{"compound": "cleavage of one Br atom from adsorbed SiBrI2 to form SiI2* and Br* on the Sc/Si termination of ScSi(010) (axes chosen so that c < a < b)", "method": "harmonic transition-state theory on RPBE//rev-vdW-DF2", "remark": "the saddle is mainly another motion than the bond's breaking; a reactant or product has no intact minimum; further bonds break past the saddle", "log10 of the forward rate constant in s⁻¹ (200 °C)": 12.2, "log10 of the forward rate constant in s⁻¹ (300 °C)": 12.2, "log10 of the forward rate constant in s⁻¹ (400 °C)": 12.3}